{"compound": "bare Ru(0001) versus amorphous Si2N2O with 1.7 NH2, 3.4 OH and 3.4 NH per nm²", "system": "initial uptake of RuO4 with no inhibitor, precursor at 10 Pa", "method": "transition-state theory on rev-vdW-DF2//r2SCAN+rVV10 (no better than guessing on published processes)", "remark": "this method missed its lab check on sticking probabilities; first steps on ideal surfaces, not a film's selectivity; one patch of a glass that a learned potential made; the limits are for a further step that takes 1 s or no time; the slab has a lower form; this approach missed its lab check on selectivity; uptake on Ru(0001) may be too high", "lower limit of log10 of the uptake rate on Ru(0001) over that on Si2N2O (150 °C)": 10.5, "lower limit of log10 of the uptake rate on Ru(0001) over that on Si2N2O (250 °C)": 9.2, "lower limit of log10 of the uptake rate on Ru(0001) over that on Si2N2O (350 °C)": 8.3, "upper limit of log10 of the uptake rate on Ru(0001) over that on Si2N2O (150 °C)": 21.2, "upper limit of log10 of the uptake rate on Ru(0001) over that on Si2N2O (250 °C)": 20.5, "upper limit of log10 of the uptake rate on Ru(0001) over that on Si2N2O (350 °C)": 19.9}